When charge-compensated Y/Gd co-doped polar orthorhombic HfO2 (Pca2_1) with Y on 6.25% and Gd on 6.25% of cation sites and vacancies on 3.12% of O sites (fully relaxed, one Hf28Y2Gd2O62 special quasirandom structure (SQS), single-domain, x_1 along the long axis and x_3 along P, with P referenced to fluorite) is calculated with DFT (LDA) (remark: not checked against measurements), the d33 is -1.8 pm/V, the d31 is 4.5 pm/V, the d32 is -3.8 pm/V, the d15 is 7.1 pm/V, the d24 is 10.3 pm/V and the piezoelectric strain coefficient d33,f of a laterally clamped film, along c is -1.71 pm/V.

We ran DFT-PBEsol on layered hexagonal (held flat) GaN with Dy on 25% of the cation sites (stress-free, one quasi-random Ga36Dy12N48 cell) (remark: not checked against measurements) and found that its lattice parameter a is 3.484 angstrom and its lattice constant c is 4.763 angstrom.

We ran PBEsol ΔSCF on r2SCAN+rVV10 geometries on a C atom (in CH3; bonded to 3 H, and to 3 Ru of the surface; one of 2 alike) of reacted AlMe3 (split into CH3Al (on Ru) and 2 × CH3 (on Ru)) on pristine Ru(0001) (areal coverage of 0.99 per square nanometer) (remark: its lab check passed, but had no case like this; other products may be lower) and found that its BE(C 1s) relative to the Fermi edge with single-line experimental calibration is 284.30 eV.

When a vacant O site near the interface of amorphous Al2O3 on bixbyite-phase In2O3(001) (7.3 Å into the bixbyite In2O3 from interface 1, total charge +2, reaction: H in the O vacancy + H on a nearby anion → the vacancy + H2) is calculated with HISS + transition-state theory with a kT/h prefactor (remark: one path at one site in one model; may include a change elsewhere in the stack; not checked against measurements), the order of magnitude, log10(k/s⁻¹), of the forward rate with zero-point vibrational energy correction at 125 °C is 3.5 and the order of magnitude, log10(k/s⁻¹), of the forward rate with zero-point vibrational energy correction at 400 °C is 7.6.

When a Be dopant on a C site (BeC) in 4H-SiC (ground-state structure at each charge state q) is calculated with DFT-HSE06 (remark: the same atoms are lower as another defect; the spin is unsure; not checked against measurements), the relaxation volume of the defect with charge 0 is 9.2 Å³, the strain derivative of the formation energy in charge state 0 under tensile biaxial strain in the (001) plane is -146 meV/% and the ∂E_form/∂ε for [100] uniaxial loading with free lateral relaxation, tensile strain positive, charge 0 is -58 meV/%.

We ran DFT-r2SCAN on N_O in amorphous In-Zn oxide (In:Zn = 1:3) (charge 0, with N bonded to Zn at 1.94 Å, Zn at 1.95 Å, Zn at 2.00 Å, In at 2.17 Å) (remark: a learned potential made the glass) and found that its Bader charge q_Bader of that N is -1.26 e.

We ran B2GP-PLYP-D3(BJ)//ωB97X-D3(BJ) on the fragmentation of gas-phase CH2=CF into neutral C2HF and the atomic hydrogen anion upon electron capture (parent molecule: 1-fluorovinyl radical) (remark: not checked against measurements) and found that its thermochemical onset at 0 K is 1.60 eV.

When interstitial H in amorphous In-Ga-Zn oxide (In:Ga:Zn = 1:2:1) (mean over sites) is calculated with DFT-HSE06 (remark: a learned potential made the glass; not checked against measurements; the RPA puts such levels lower in energy; some of its traps are shallow in r2SCAN, and may ionise in a larger cell), the transition level (+1/−1) below Ec is -0.51 eV and the EC − ε(+1/-1) after any downhill hop in each charge state is -0.52 eV.

We ran r2SCAN+rVV10 on the reaction Hf* + 4 F* + 3 Sn(acac)2(g) → Hf vacancy + HfF(acac)3(g) + 3 SnF(acac)(g) at a top Hf atom (originally bonded to 6 F) on HfF4(100) surface (1.52 nm² supercell) (remark: this method missed its lab check on which materials etch) and found that its overall reaction energy per removed atom is 2.65 eV.

We ran DFT-r2SCAN on an N vacancy near the interface of SiO2 on GaN(1-100) (1.8 Å into the GaN from interface 2, at a site bonded to 4 Ga) (remark: one site in one model; one charge is only metastable; the same calculation in HSE06 missed its lab check) and found that its 0/-1 trap level above the GaN valence band edge is 2.56 eV.

We ran RPBE on rescaled r2SCAN geometries on a free-standing 0.77 nm thick (100) film of Ir in Fm-3m (4 atomic layers, with 6.7 F atoms/nm² adsorbed in an ordered layer on the top face) (remark: not checked against measurements) and found that its energy of adsorption per fluorine atom from 1/2 F2, negative when bound, neglecting zero-point vibrations is -2.41 eV.

When Na on Ta's site in ferroelectric LiTaO3 in R3c is calculated with DFT-HSE06 (remark: this charge state isn't settled), the r_min(Na–O), charge state q = -2 is 2.17 angstrom, the magnitude of the Na displacement from its lattice site for defect charge -2 is 0.12 angstrom, the r_min(Na–O), charge state q = -4 is 2.18 angstrom and the magnitude of the Na displacement from its lattice site for defect charge -4 is 0.13 angstrom.